| crystal | case | theory | remark | result |
|---|---|---|---|---|
| clinoenstatite (magnesium metasilicate) | oxygen-site chlorine, reduced coordinates (0.13, 0.02, 0.74), position 4e | r²SCAN with HSE06 band edges | - | transition level ε(+/0) measured from the VBM 5.35 eV; transition level ε(+/0) measured down from the CBM 1.37 eV; transition level ε(0/−) measured from the VBM 5.43 eV; transition level ε(0/−) measured down from the CBM 1.29 eV |
| rock-salt magnesium selenide | selenium-site arsenic | r²SCAN with HSE06 band edges | further charges may be stable | number of unpaired electrons in the +3 charge state 0.00; number of unpaired electrons in the +1 charge state 0.00; number of unpaired electrons in the 0 charge state 1; number of unpaired electrons in the -1 charge state 0.00 |